Computed values

- Ag1 Au2 Zn1 in P4/mmm, at 6 GPa: HISS softest optical mode frequency at q = 0 (negative if unstable) 75.73 cm^-1
- MoPd3 in R-3m, +6.75% shear strain between [1-100] and [11-20]: DFT (r2SCAN) softest optical mode frequency at q = 0 (negative if unstable) 64.49 cm^-1
- B3 In1 Sb4 in Cm: DFT (r2SCAN) softest optical mode frequency at q = 0 (negative if unstable) 26.55 cm^-1
- Ge2 O8 Sc1 Ta1 in I-4: DFT (PBEsol) softest optical mode frequency at q = 0 (negative if unstable) 136.9 cm^-1
- Hf2 Lu2 O5 Se2 in I4/mmm: DFT (PBEsol) softest optical mode frequency at q = 0 (negative if unstable) 45.97 cm^-1, one-third of the trace of the high-frequency dielectric tensor 5.909, direction-averaged n(0) 2.431, double refraction (ne − no) -0.131
- AsSeCl in P3m1, +3% biaxial strain in the (0001) plane: r2SCAN+D3(BJ) softest optical mode frequency at q = 0 (negative if unstable) 70.04 cm^-1
- Cd1 Mg1 O3 Zn1 in Imm2: DFT (r2SCAN) softest optical mode frequency at q = 0 (negative if unstable) 82.44 cm^-1, average κL at 300 K 18.91 W/m·K, lattice thermal conductivity (κxx + κyy + κzz)/3 at 300 K with one isotope per element 20.03 W/m·K
- ordered AgIn0.5Ga0.5Se0.5Te1.5 in P1, at 4 GPa: DFT (r2SCAN) (remark: doubtful: this method may have relaxed the cell to another structure than the given one) softest optical mode frequency at q = 0 (negative if unstable) 23.61 cm^-1
- ordered In0.25Al0.75As0.25Sb0.75 in Cm, (001) biaxial strain, ε = +1%: hybrid DFT (HSE06) softest optical mode frequency at q = 0 (negative if unstable) 45.30 cm^-1
- Ca4 Cd1 Se6 Sr1 in C2/m, (010) biaxial strain, ε = -3.6%: DFT (PBEsol) softest optical mode frequency at q = 0 (negative if unstable) 47.89 cm^-1, one-third of the trace of the high-frequency dielectric tensor 6.474, direction-averaged n(0) 2.544
- Cr1 Mo4 in I4/m: DFT (r2SCAN) softest optical mode frequency at q = 0 (negative if unstable) 166.9 cm^-1
- In3Al2P3As2 in Imm2: DFT (PBEsol) softest optical mode frequency at q = 0 (negative if unstable) 45.14 cm^-1
- AlB2-type MgB2 in P6/mmm, shear strain of +4.5% between the [1-100] and [11-20] directions: DFT-LDA softest optical mode frequency at q = 0 (negative if unstable) 330.1 cm^-1
- Br2 I1 La1 in Cmc21, +2% [100] uniaxial strain, lateral dimensions fixed: HSE06+D3(BJ) softest optical mode frequency at q = 0 (negative if unstable) 50.50 cm^-1
- ordered Zn0.25Cd0.75Se0.25Te0.75 in Pmm2: DFT-LDA softest optical mode frequency at q = 0 (negative if unstable) 29.88 cm^-1
- Ba1 Ge1 Mn1 in P4/nmm, (100) biaxial strain, ε = -3%: PET-OMat-S (machine-learned potential) softest optical mode frequency at q = 0 (negative if unstable) 53.44 cm^-1
- Al6 Y1 Zr2 in P6/mmm: HISS softest optical mode frequency at q = 0 (negative if unstable) 136.0 cm^-1
- Ga2 N3 Sc1 in Imm2: DFT (PBEsol) softest optical mode frequency at q = 0 (negative if unstable) 161.8 cm^-1, one-third of the trace of the high-frequency dielectric tensor 6.388, direction-averaged n(0) 2.527
- ZnSiP2 in Pna21: DFT (r2SCAN) softest optical mode frequency at q = 0 (negative if unstable) 88.21 cm^-1
- ordered ZnGe0.5Si0.5P2 in I-4: DFT (PBEsol) softest optical mode frequency at q = 0 (negative if unstable) 96.83 cm^-1
- ordered Hg0.8Zn0.2Se0.4Te0.6 in Imm2, shear strain of +1.5% between the [001] and [010] directions: PET-OMAD-S (machine-learned potential) softest optical mode frequency at q = 0 (negative if unstable) 10.85 cm^-1
- Pd4 Se1 in P-421c: DFT (PBEsol) softest optical mode frequency at q = 0 (negative if unstable) 67.23 cm^-1
- Ir4 Mg1 Y1 in F-43m: DFT (PBEsol) softest optical mode frequency at q = 0 (negative if unstable) 41.74 cm^-1
- Al1 B1 Ga2 N4 in P-42m: PET-OMat-S (machine-learned potential) softest optical mode frequency at q = 0 (negative if unstable) 190.0 cm^-1